## Ba2MgSi2Sr (Pmc21, no. 26)
PBEsol+D3(BJ) results
remark: doubtful: it includes the strain energy of another functional's geometry
ΔH_mix relative to BaSrSi (Pnma) and BaMgSi (Pnma): 21.37 meV per atom